KNaAl₂Ge₂ [P4mm], under 2 GPa | DFT (PBEsol) (remark: without LO-TO splitting) | highest Γ-point phonon frequency: 334 cm⁻¹
CuFeBr₂I₂ [P1], (001) biaxial strain, ε = -1% | DFT (PBEsol) | cell volume per atom: 30.9 Å³ per atom